Calculated properties

- Au2BaGa5 (Immm): r2SCAN mean Bader basin volume (Ba) 25.9 Å³, mean Bader basin volume (Au) 25.5 Å³, mean Bader basin volume (Ga) 18.0 Å³
- Ta2V3B2 (C2/m): r2SCAN mean Bader basin volume (Ta) 14.6 Å³, mean Bader basin volume (V) 11.6 Å³, mean Bader basin volume (B) 10.8 Å³
- RbCoIrS3 (P21/m): r2SCAN mean Bader basin volume (Rb) 27.2 Å³, mean Bader basin volume (Co) 11.3 Å³, mean Bader basin volume (Ir) 15.8 Å³, mean Bader basin volume (S) 24.4 Å³
- NaGa2Br3 (I4/mmm): r2SCAN+rVV10 mean Bader basin volume (Na) 9.8 Å³, mean Bader basin volume (Ga) 23.8 Å³, mean Bader basin volume (Br) 38.1 Å³
- Cs2CdZn3F12 (R-3m): r2SCAN mean Bader basin volume (Cs) 38.0 Å³, mean Bader basin volume (Cd) 13.8 Å³, mean Bader basin volume (Zn) 7.5 Å³, mean Bader basin volume (F) 14.7 Å³
- YScPt (P-62m): r2SCAN mean Bader basin volume (Y) 16.8 Å³, mean Bader basin volume (Sc) 12.5 Å³, mean Bader basin volume (Pt) 38.4 Å³
- HfNi5Sb (P4/mmm): r2SCAN mean Bader basin volume (Hf) 12.0 Å³, mean Bader basin volume (Ni) 13.1 Å³, mean Bader basin volume (Sb) 20.7 Å³
- Ba7Bi3N2 (Cmmm): r2SCAN+rVV10 mean Bader basin volume (Ba) 29.1 Å³, mean Bader basin volume (Bi) 57.1 Å³, mean Bader basin volume (N) 18.9 Å³
- Mg2Sc3Zn2 (C2/m): r2SCAN mean Bader basin volume (Sc) 15.9 Å³, mean Bader basin volume (Mg) 14.9 Å³, mean Bader basin volume (Zn) 32.4 Å³
- CdZn3Te4 (P-43m): r2SCAN+rVV10 mean Bader basin volume (Cd) 23.7 Å³, mean Bader basin volume (Zn) 17.1 Å³, mean Bader basin volume (Te) 40.6 Å³
- Cr3FeHf2 (C2/m): r2SCAN mean Bader basin volume (Hf) 14.9 Å³, mean Bader basin volume (Cr) 14.9 Å³, mean Bader basin volume (Fe) 16.4 Å³
- YBiO3 (Pnma): r2SCAN mean Bader basin volume (Y) 12.4 Å³, mean Bader basin volume (Bi) 18.8 Å³, mean Bader basin volume (O) 14.7 Å³
- CIn2Y6 (Fm-3m): r2SCAN mean Bader basin volume (Y) 19.8 Å³, mean Bader basin volume (In) 46.4 Å³, mean Bader basin volume (C) 18.8 Å³
- Ba3S6ScU (R-3c): r2SCAN+rVV10 mean Bader basin volume (Ba) 26.4 Å³, mean Bader basin volume (Sc) 10.1 Å³, mean Bader basin volume (U) 23.1 Å³, mean Bader basin volume (S) 30.3 Å³
- Ag8S6V (Pmn21): r2SCAN mean Bader basin volume (Ag) 19.0 Å³, mean Bader basin volume (V) 10.4 Å³, mean Bader basin volume (S) 23.0 Å³
- pseudocubic P4Si3 (P-43m): r2SCAN mean Bader basin volume (Si) 9.3 Å³, mean Bader basin volume (P) 25.8 Å³